DFT results

* CoPtCu4 [P-3m1], (10-10) surface, 6.7 Å film: DFT-r2SCAN theoretical energy band gap 0.00 eV
* Mg2SeI2 [P-3m1], isolated sheet, 1 layer: DFT-r2SCAN ionization potential (IP) 6.43 eV
* ordered K2.5Li0.5Sb0.5As0.5 [R3m]: DFT-HSE06 (remark: doubtful) directionally averaged hole effective mass (harmonic mean) 1.199 m0
* (11-20) Zn2AgSc4Mg surface [R-3m], 11.9 Å film: DFT-r2SCAN avg. NN distance r_NN 2.857 Å, slab thickness between the outermost nuclei 10.32 Å, separation of the closest pair of atoms 2.760 Å
* Pd16In2Ti9 [C2/m], far pair: DFT-r2SCAN minimum distance between the two indium atoms 4.571 Å
* BaHBrCl [Pm]: DFT-r2SCAN average volume per atom 27.1 Å^3/atom
* BiLuBa2O6 [R-3], Sn_{Bi}, 1 in 4: DFT-r2SCAN theoretical HOMO-LUMO gap 0.000 eV
* Hf2BiNaO6 [R3], neutral Na_{Hf} (site 2 of 2), 40-atom cell: DFT-PBEsol total spin magnetic moment of the cell 1 μB, largest atomic spin magnetic moment 0.177 μB